Computed values

| Crystal | Space group | System | Theory | Remark | Result |
|---|---|---|---|---|---|
| Sr8Cu8ClF31 | Cm, no. 8 | - | r2SCAN+U | the magnetic order is undecided | magnetic moment per atom 0.00 Bohr magnetons per atom |
| Nb2Fe3Al | P63/mmc, no. 194 | - | r²SCAN | - | lowest antisite pair formation energy 0.42 eV |
| MgMo2O4 | Fd-3m | - | r2SCAN+U+rVV10 | - | atomic volume 12.0 Å^3/atom |
| 3R delafossite YCuO2 (01-12) | - | - | r²SCAN | - | surface energy 0.81 J/m2 |
| Ba3GeCl2 | C2/m, no. 12 | - | r2SCAN+rVV10 | - | weighted surface energy γ̄ (Wulff shape) 0.43 J/m2; Wulff area fraction of the main facet family 36 %; degree of flatness of the equilibrium particle shape 1.299; elongation ratio of the Wulff shape 1.03; equilibrium crystal shape (ECS) sphericity Ψ 0.90; E_f of a 5 nm nanoparticle -1.685 eV/atom |
| In2Sn3S7 | P21/m, no. 11 | - | the study of doping limits (r2SCAN, against HSE06's band edges) | - | CBM energy minus n-type Fermi-level pinning energy 0.604 eV; p-type Fermi-level pinning energy above the valence-band maximum 0.56 eV |
| NdHoZr2O7 | Imma, no. 74 | - | r²SCAN | 4f moments left out | magnetic moment per atom 0.00 Bohr magnetons per atom |
| monoclinic thulium carbodiimide | - | - | r²SCAN | - | atomic volume 12.2 Å^3/atom |
| AuGeTe | Pmn21 | - | r²SCAN | - | atomic volume 26.8 Å^3/atom |
| thortveitite-type indium disilicate | - | - | HSE | - | theoretical bandgap 4.75 eV |
| Y4In2O | P21/m | (10-1) surface | r²SCAN | - | WF 3.48 eV |
| WBe8Ge7As16 | I-4, no. 82 | - | r²SCAN | the magnetic order is undecided | magnetic moment per atom 0.06 Bohr magnetons per atom |
| AlB15As8P8 | C2 | (011) surface | r²SCAN | - | surface energy 1.57 J/m2 |
| NdSmTe3 | Pnma, no. 62 | - | r2SCAN+rVV10 | - | B_0 57 GPa |
| Li3LaAs2 | P-3m1, no. 164 | - | r2SCAN+rVV10 | - | B_0 55 GPa |
| Ag3Ge5P6 | I-43m, no. 217 | - | r²SCAN | - | magnetic moment per atom 0.00 Bohr magnetons per atom |